[r²SCAN] Ti5Mn4Al (P4/m): formation energy from the elements = -0.2 eV/atom